DFT results

CsGa7 (R-3m), r2SCAN structure
functional: HSE06 + Boltzmann transport with a constant mean free path
remark: not checked against measurements
transverse orbital magnetoresistance Δρ/ρ at Bλ = 100 T nm (averaged over three axes): 2.5 %
transverse orbital magnetoresistance Δρ/ρ at Bλ = 1000 T nm (averaged over three axes): 82 %
orbital Δρ∥/ρ0 averaged over three axes at Bℓ = 100 T·nm: 1.1 %
orbital Δρ∥/ρ0 averaged over three axes at Bℓ = 1000 T·nm: 18 %

a single Co adatom on Mo(110) with Co in a quarter of its top layer
functional: r2SCAN+rVV10
remark: this method missed its lab check on metal adatoms; the added element's arrangement is assumed
adsorption energy relative to the free atom (negative = bound): -4.381 eV

gaseous CF2Cl, name: chlorodifluoromethyl radical
functional: B2GP-PLYP-D3(BJ)//ωB97X-D3(BJ)
remark: not checked against measurements
vertical ionization potential: 10.06 eV
EA_vert: 0.51 eV
first VDE of the corresponding monoanion: 3.56 eV

O vacancy in amorphous In–Ga–Zn–O with a cation ratio In:Ga:Zn of 1:1:4, 156-atom sample no. 6
functional: DD-PBE0 + transition-state theory with r2SCAN prefactors
remark: a learned potential made the glass; not checked against measurements; corrected for the glass's own relaxation
log10 of the defect diffusion coefficient in cm²/s at 100 °C, with the Fermi level at the CBM and trapping at charge 0: -26.2
log10 of the defect diffusion coefficient in cm²/s at 200 °C, with the Fermi level at the CBM and trapping at charge 0: -20.9
log10 of the defect diffusion coefficient in cm²/s at 300 °C, with the Fermi level at the CBM and trapping at charge 0: -17.5
log10 of the defect diffusion coefficient in cm²/s at 400 °C, with the Fermi level at the CBM and trapping at charge 0: -15.1

surface reaction CH3CH2CHCH2_ads → CH3CHCHCH2_ads + H_ads on single-crystal Ir(111)
functional: harmonic transition-state theory on rev-vdW-DF2
remark: this method missed its lab check on barriers
log10 of the rate constant of the forward reaction in s⁻¹ at 200 °C: 9.1
log10 of the rate constant of the forward reaction in s⁻¹ at 300 °C: 9.8
log10 of the rate constant of the forward reaction in s⁻¹ at 400 °C: 10.2
log10 of the site-normalized backward rate constant in s⁻¹ at unit coverages, 300 °C: 4.7
log10 of the reactive sticking coefficient at 300 °C: 0.0

silicon (Si), Tl at a substitutional site, net spin 1 μB at charge 0 and 0 μB at charge -1
functional: DFT-HSE06
ΔQ (0/-1): 1.67 amu^½ Å
largest atom displacement on changing charge state, 0/-1: 0.09 Å

β-Si3N4(0001) (OH: 6.0 nm⁻², NH: 6.0 nm⁻²), etch step (*N)2(*NH)Si(OH) + HF(g) → (*N)(*NH)SiF(OH) + *NH (HF breaking the Si-N back bond (to *N), with a neighbouring group of the surface as the proton's relay), 1.50 nm² cell
functional: rev-vdW-DF2//r2SCAN+rVV10
remark: r2SCAN+rVV10 missed its lab check on barriers; the surface is metastable, as it has a lower form
barrier height ΔE‡ above the adsorbed pre-reaction complex: 1.33 eV
ΔE‡ measured from the separated reactants: 0.79 eV
backward barrier from a reaction intermediate: 0.86 eV
overall reaction barrier, taken as the greatest climb from any state to one after it: 1.33 eV

the gas-phase dissociative ionization e⁻ + CrOBr3 → CrOBr2⁺ + Br + 2 e⁻
functional: B2GP-PLYP-D3(BJ)//ωB97X-D3(BJ)
remark: not checked against measurements; spin-contaminated
Eth (thermochemical, 0 K): 12.08 eV

freestanding (001)-oriented Hf0.5Zr0.5O2 thin film 6 cation layers thick, cut from the ferroelectric orthorhombic Pca2_1 phase, polar axis c, Hf and Zr in alternate planes, with 3 H2O taken up on each face per 26 Å² cell, faces named by its polarization as cut
functional: r2SCAN+rVV10
remark: not checked against measurements; the film left that phase as it relaxed, and what it became depends on the search
cation Bader charge averaged over cation layer 1 (layer 1 at the positive polar face): 2.71 e
cation Bader charge averaged over cation layer 2 (layer 1 at the positive polar face): 2.67 e
cation Bader charge averaged over cation layer 3 (layer 1 at the positive polar face): 2.67 e
cation Bader charge averaged over cation layer 4 (layer 1 at the positive polar face): 2.68 e
cation Bader charge averaged over cation layer 5 (layer 1 at the positive polar face): 2.66 e
cation Bader charge averaged over cation layer 6 (layer 1 at the positive polar face): 2.71 e

monoclinic HfO2 (P21/c), F on O's site next to interstitial F, in its lowest form at each charge
functional: DFT-HSE06
remark: not checked against measurements
V_rel (q = 0): 0.7 Å3
slope of the defect formation energy versus biaxial strain in the (001) plane (tensile positive) for charge state 0: 12 meV/%
∂E_form/∂ε for [100] uniaxial loading with free lateral relaxation, tensile strain positive, charge 0: 39 meV/%

isolated system of one neutral hydrogen atom and one neutral iron atom, lowest electronic state found, classical scattering by the repulsive part of the potential, by centre-of-mass energy
functional: scalar-relativistic Hartree-Fock
remark: not checked against measurements
transport cross section at 100 eV: 0.757 Å²
transport cross section at 300 eV: 0.350 Å²
transport cross section at 1000 eV: 0.121 Å²
transport cross section at 3000 eV: 0.0347 Å²

4H-SiC(000-1):H (1 H per top C), band of the C-H stretch of CH bonded to three Si (12 modes per cell), 1.0 nm² cell
functional: DFT-PBEsol
harmonic vibrational frequency (intensity-weighted average): 2941 cm-1

Si-site-doped SiGe (F-43m) with 2.2×10²⁰ Sb atoms per cm³ (0.926% of that sublattice), ordered alloy, periodic array of neutral dopants, at the undoped r2SCAN lattice, no spin-orbit coupling
functional: LAK on r2SCAN geometries
remark: not checked against measurements
electron–dopant scattering potential (rms matrix element × cell volume) for states 0.38 Å⁻¹ apart and 0.00 eV from the band edge: 15 eV Å³

amorphous In-Ga-Zn-O (In:Ga:Zn = 3:1:2), Zn atom (bonded to 4 O at 1.97 to 2.06 Å), defect-free, quenched sample 5
functional: DFT-r2SCAN
remark: such values missed their lab check; a learned potential made the glass; the sign means little, as η is near 1
⁶⁷Zn quadrupolar coupling constant C_Q: 15.3 MHz
EFG asymmetry parameter η: 0.95

the reaction CH2CH* → CH2* + CH* on Si-terminated MnP-type RhSi(011) (axes b < a < c)
functional: optB88-vdW//rev-vdW-DF2
remark: not checked against measurements
reaction energy E_rxn, non-interacting separate adsorbates: 1.06 eV

polar orthorhombic (Pca21) ZrO2 with Dy on 18.8% of the cation sites and compensating vacancies on 4.69% of the O sites, stress-free, one quasi-random Zr26Dy6O61 cell, single domain, axis 1 the long one and 3 along the polarization as counted from fluorite
functional: DFT-HSE06
remark: not checked against measurements; the polar phase is strongly distorted; a more distorted form of the stress-free polar phase is lower
piezoelectric charge constant d33: 0.1 pm/V
piezoelectric charge constant d31: 1.5 pm/V
piezoelectric charge constant d32: -1.3 pm/V
piezoelectric charge constant d15: 3.5 pm/V
piezoelectric charge constant d24: 11.7 pm/V
effective piezoelectric coefficient d33,f of a clamped film along c: -0.08 pm/V